We ran optB88-vdW on P on the O site in rutile germanium oxide (P4_2/mnm) (site fraction 1/16) and found that its net spin moment of the cell is 0.969 μB and its largest spin moment on one atom is 0.654 μB.